Compound  Space group  Case  Functional  Remark  Result  measured
PbCd3SSe3  Pmm2  -  r²SCAN  -  hole mass (harmonic mean over directions) 0.861 m_e  -
NiRb2S2  Immm  -  HSE  doubtful: it includes the strain energy of another functional's geometry  energy of formation -1.00 eV/atom  -
fcc Ir  Fm-3m  (311) surface, 13.9 Å film  LDA  -  work function 5.61 eV  Ir (fcc (A1), Fm-3m): work function 5.4 eV
CdMg4O6Zn  Pm  -  PBEsol+D3(BJ)  doubtful: it includes the strain energy of another functional's geometry  energy of formation -2.29 eV/atom  -